{"formula": "B2 cobalt monoaluminide", "case": "neutral Co-on-Al antisite defect (Co_Al), 32-atom cell, Co-rich", "xc": "PET-OMat-S (machine-learned potential)", "E_form [eV]": 0.5}
{"formula": "GaAl3N4", "sg": "P3m1", "case": "neutral Al vacancy (site 3 of 3), 32-atom cell, from the pure elements", "xc": "PBE+D3(BJ)", "remark": "doubtful: it includes the strain energy of another functional's geometry", "E_form [eV]": 9.4}
{"formula": "Co3Sn2S2", "sg": "R-3m", "case": "neutral S vacancy, 28-atom cell, from the pure elements", "xc": "revPBE", "remark": "doubtful: it includes the strain energy of another functional's geometry", "E_form [eV]": 1.8}
{"formula": "Ga2PAs", "sg": "C2", "case": "neutral vacancy on the Ga sublattice (V_Ga) (next to 2 As and 2 P), 36-atom cell, from the pure elements", "xc": "PET-OMat-S (machine-learned potential)", "E_form [eV]": 3.4}
{"formula": "NbMoPd2Si2", "sg": "Pmn21", "case": "neutral Si vacancy (next to 2 Mo, 3 Nb and 4 Pd), 24-atom cell, from the pure elements", "xc": "GGA-PBE", "E_form [eV]": 2.4}
{"formula": "CdInGaO4", "sg": "Imma", "case": "neutral Cd vacancy, 28-atom cell, from the pure elements", "xc": "GGA-PBE", "E_form [eV]": 5.2}
{"formula": "TaTiSi4", "sg": "F222", "case": "neutral vacancy on the Ti sublattice (V_Ti), 48-atom cell, from the pure elements", "xc": "r²SCAN", "E_form [eV]": 4.0}
{"formula": "NbMo2SnS8", "sg": "P-6m2", "case": "neutral Mo vacancy, 36-atom cell, from the pure elements", "xc": "PBE+D3(BJ)", "E_form [eV]": 6.2}
{"formula": "2H delafossite silver aluminium oxide", "case": "neutral H in an interstitial position (H_i), 32-atom cell, from the pure elements", "xc": "GGA-PBEsol", "E_form [eV]": 1.3}
{"formula": "zinc-blende ZnS", "sg": "F-43m", "case": "neutral S vacancy, 32-atom cell, S-rich", "xc": "GGA-PBE", "remark": "doubtful: it includes the strain energy of another functional's geometry", "E_form [eV]": 3.2}
{"formula": "GeHf3O8", "sg": "P-4m2", "case": "neutral Hf vacancy (site 2 of 2), 24-atom cell, from the pure elements", "xc": "MACE-MPA-0 (machine-learned potential)", "E_form [eV]": 16.2}
{"formula": "Zr3HfO8", "sg": "Amm2", "case": "neutral vacancy on the O sublattice (V_O) (site 3 of 6), 24-atom cell, from the pure elements", "xc": "SevenNet-0 (machine-learned potential)", "E_form [eV]": 6.3}
{"formula": "Ga3InAs4", "sg": "Amm2", "case": "neutral vacancy on the Ga sublattice (V_Ga) (site 2 of 2), 32-atom cell, from the pure elements", "xc": "PET-OMAD-S (machine-learned potential)", "E_form [eV]": 3.0}
{"formula": "hexagonal barium cobaltate", "case": "neutral vacancy on the Ba sublattice (V_Ba), 30-atom cell, from the pure elements", "xc": "GGA-PBEsol", "E_form [eV]": 7.8}
{"formula": "SnTiS3Se", "sg": "P3m1", "case": "neutral vacancy on the S sublattice (V_S) (site 2 of 3), 24-atom cell, from the pure elements", "xc": "PBE+D3(BJ)", "E_form [eV]": 3.0}
{"formula": "Ag4Bi4Se7S", "sg": "R3m", "case": "neutral Ag interstitial, 32-atom cell, from the pure elements", "xc": "r²SCAN+D3(BJ)", "remark": "doubtful", "E_form [eV]": 1.3}
{"formula": "Ga2In6PAs7", "sg": "Pm", "case": "neutral As-on-In antisite defect (As_In) (site 4 of 6), 32-atom cell, from the pure elements", "xc": "GGA-PBEsol", "E_form [eV]": 1.7}
{"formula": "2H-MoS2", "sg": "P63/mmc", "case": "neutral S interstitial, 24-atom cell, Mo-rich", "xc": "PBE+D3(BJ)", "remark": "doubtful: the cells may differ in a second way, such as a distortion that only some of them made, so their differences needn't come from the stated change", "E_form [eV]": 4.3}
{"formula": "TiZr2HfSi4", "sg": "Pm", "case": "neutral vacancy on the Hf sublattice (V_Hf), 32-atom cell, from the pure elements", "xc": "r²SCAN+D3(BJ)-ATM", "E_form [eV]": 3.9}
{"formula": "KBi2", "sg": "Fd-3m", "case": "neutral K vacancy, 24-atom cell, Bi-rich", "xc": "LDA", "remark": "doubtful: it includes the strain energy of another functional's geometry", "E_form [eV]": 0.8}
{"formula": "NbTaLiNaO6", "sg": "C2", "case": "neutral vacancy on the O sublattice (V_O) (site 2 of 3), 30-atom cell, from the pure elements", "xc": "SevenNet-l3i5 (machine-learned potential)", "E_form [eV]": 5.7}
{"formula": "AlNiCuAg", "sg": "F-43m", "case": "neutral vacancy on the Cu sublattice (V_Cu), 32-atom cell, from the pure elements", "xc": "PET-MAD-S 1.6 (machine-learned potential)", "E_form [eV]": 0.6}
{"formula": "Mg2Zn3S5", "sg": "Cm", "case": "neutral Mg-on-Zn antisite (site 3 of 3), 30-atom cell, from the pure elements", "xc": "PET-MAD-S 1.6+D3(BJ) (machine-learned potential)", "E_form [eV]": -1.3}
{"formula": "3C-carborundum", "sg": "F-43m", "case": "neutral vacancy on the C sublattice (V_C), 32-atom cell, Si-rich", "xc": "GGA-PBEsol", "remark": "doubtful: the cell isn't fully relaxed", "E_form [eV]": 4.2}